With MS2, we obtain for GaB3Sb2P2 (Cmm2, orthorhombic) an energy of mixing from GaB3P4 and GaB3Sb4 in the P-43m structure of 108.7 meV/atom.